Within r2SCAN+rVV10, Cs2Cu2ZrS4 in C222 is found to have a density of 4.45 g/cm³, an energy above competing phases of 44 meV/atom and a cohesive energy of 4.39 eV/atom.
AlFeSi in P4mm was studied in r2SCAN, where its density equals 4.51 g/cm³, its energy above competing phases equals 103 meV/atom, its cohesive energy equals 4.48 eV/atom and its states at Fermi level equals 0.35 per eV per atom.
Ag₂Ca₃Li₅ in P4/mbm was studied in r2SCAN, where its density equals 2.47 g/cm³, its energy above competing phases equals 24 meV/atom, its cohesive energy equals 2.10 eV/atom and its states at Fermi level equals 0.54 per eV per atom.
Within r2SCAN+rVV10, CdGe₂O₅ in P-1 is found to have a density of 6.32 g/cm³, an energy above competing phases of 9 meV/atom and a cohesive energy of 4.73 eV/atom.